Computed values

## adsorbate-free Y₂O₃(111) in the bixbyite structure, surface Y atom (bonded to 5 O, and to Br of the adsorbate; 0.9 Å below the adsorbate-free surface's top heavy atom; one of 3 alike) beside reacted HBr (split into Br (on Y) and H (on O)), areal coverage of 0.52 per square nanometer
r2SCAN ΔSCF on r2SCAN+rVV10 geometries results
remark: its lab check passed, but had no case like this; its calibration, in a metal, may not carry over; other products may be lower; less sure for a transition metal in a compound
Y 3d5/2 BE (vs. E_vac of the adsorbate-free surface, one-point calibration to experiment): 161.04 eV